Computed values

We ran DFT (PBEsol) on Sc2SeS (R3m) and found that its mean atomic volume is 18.3 Å³ per atom.
We ran DFT-LDA on InCu (P63/mmc) (at 20 GPa) and found that its mean atomic volume is 15.4 Å³ per atom.
When Mg2SeTe (I-42d) (-1.2% biaxial strain in the (001) plane) is calculated with r2SCAN meta-GGA, the mean atomic volume is 29.6 Å³ per atom.
We ran r2SCAN meta-GGA on tetragonal Ga1 Rh4 Ti1 Zn2 (P4/mmm, no. 123) and found that its mean atomic volume is 13.6 Å³ per atom.